{"formula": "CuSe6Y3", "sg": "P-1", "case": "+3% axial strain along [001] at fixed cross-section", "xc": "optB88-vdW", "near-Fermi-level density of states (DOS, window half-width ≈ 0.2 eV) [states/eV per atom]": 0.306}
{"formula": "Co2SiGe", "sg": "P21", "xc": "PBEsol", "calculated energy gap [eV]": 0.00}
{"formula": "Ge2InLuO7", "sg": "C2/m", "xc": "r2SCAN", "harmonic average of the effective mass of holes over crystal directions [m0]": 2.871, "median of the optical transition energies [eV]": 10.31}
{"formula": "Ga2TiZn", "sg": "P4/mmm", "xc": "PBEsol", "C13 [GPa]": 67.86, "C33 [GPa]": 223.9, "C44 [GPa]": 71.29, "Poisson's ratio (Voigt–Reuss–Hill average)": 0.237, "longitudinal wave velocity of the polycrystalline aggregate [km/s]": 5.506, "shear sound speed (polycrystalline) [km/s]": 3.234}
{"formula": "LaPdSn2", "sg": "Cmcm", "xc": "HSE12+SOC", "calculated energy gap [eV]": 0.00}
{"formula": "Nb16CuPt", "sg": "Cmmm", "case": "+0.8% biaxial strain in the (010) plane", "xc": "PBEsol", "cell volume per atom [Å3/atom]": 17.2}
{"formula": "WPd3Cu2", "sg": "P4/mmm", "case": "+1% biaxial strain in the (001) plane", "xc": "HSE03", "near-Fermi-level density of states (DOS, window half-width ≈ 0.2 eV) [states/eV per atom]": 0.427}
{"formula": "C7H9NO2S", "sg": "P1", "xc": "HISS", "calculated minimum vertical band gap [eV]": 5.495, "harmonic average of the effective mass of holes over crystal directions [m0]": 2.495}